Calculated properties

* Ca<sub>7</sub>Mg<sub>4</sub>CdO<sub>12</sub> (P3m1): PBE0 formation enthalpy -2.72 eV/atom